First-principles data

Within r2SCAN meta-GGA, La$_2$AuIn$_3$ in Pmm2, orthorhombic is found to have an inverse volume compressibility of 57.9 GPa. Within r2SCAN meta-GGA, LaRhAsN in P4/nmm, tetragonal is found to have an inverse volume compressibility of 142 GPa. Zr15VO32 in P1 was studied in r2SCAN+U, where its inverse volume compressibility equals 193 GPa. La$_2$Y$_7$ in P-31m, trigonal was studied in r2SCAN meta-GGA, where its inverse volume compressibility equals 33.2 GPa. CaNi$_3$Cu$_2$ in P6/mmm, hexagonal was studied in r2SCAN meta-GGA, where its inverse volume compressibility equals 121 GPa. Ba$_4$TiN$_4$ in P-1, triclinic was studied in r2SCAN meta-GGA, where its inverse volume compressibility equals 52.4 GPa. Within r2SCAN meta-GGA, Ca2ScInO5 in Cmc21 is found to have an inverse volume compressibility of 59.2 GPa. Nb9MoO25 in C2 was studied in r2SCAN+U, where its inverse volume compressibility equals 161 GPa. ScZrAu$_2$Zn$_2$ in P-3m1, trigonal was studied in r2SCAN meta-GGA, where its inverse volume compressibility equals 102 GPa. C4H3N2O3PZn in P21/c was studied in r2SCAN+rVV10, where its inverse volume compressibility equals 19.6 GPa. Within r2SCAN meta-GGA, HfV$_4$W in F-43m, cubic is found to have an inverse volume compressibility of 198 GPa. Within r2SCAN meta-GGA, La2BiF11 in Ibam is found to have an inverse volume compressibility of 62.9 GPa. Within r2SCAN meta-GGA, zavaritskite (bismuth oxide fluoride) in P4/nmm, tetragonal is found to have an inverse volume compressibility of 101 GPa. ordered Hf$_{0.5}$Zr$_{0.5}$IrSb in Pm, monoclinic was studied in r2SCAN meta-GGA, where its inverse volume compressibility equals 166 GPa. Sr4SnRuO8 in P4/mmm was studied in r2SCAN meta-GGA, where its inverse volume compressibility equals 133 GPa. Within r2SCAN meta-GGA, ScZr$_2$Al$_2$ in P4/mbm, tetragonal is found to have an inverse volume compressibility of 97.9 GPa. Within r2SCAN+rVV10, Ba$_2$Ag in Pnma, orthorhombic is found to have an inverse volume compressibility of 12.5 GPa. La4Cu3Ag in Pmm2 was studied in r2SCAN meta-GGA, where its inverse volume compressibility equals 48.8 GPa. Within r2SCAN+rVV10, Ag2HgSnTe2Se2 in C2, No. 5 is found to have an inverse volume compressibility of 36.1 GPa. Within r2SCAN meta-GGA, ErAgW$_2$O$_8$ in C2/m, monoclinic is found to have an inverse volume compressibility of 121 GPa. Within r2SCAN+rVV10, Sr$_3$Ga$_2$P$_4$ in Pnnm, orthorhombic is found to have an inverse volume compressibility of 48.5 GPa. La3Cu3Au in Imm2 was studied in r2SCAN meta-GGA, where its inverse volume compressibility equals 55.4 GPa. NiIr2Pt in P4mm was studied in r2SCAN meta-GGA, where its inverse volume compressibility equals 275 GPa. Within r2SCAN meta-GGA, neodymium niobate in C2/c, monoclinic is found to have an inverse volume compressibility of 116 GPa.